Ba₅In₂Ga₃Bi (P-6m2) by r²SCAN -> formation enthalpy -0.69 eV/atom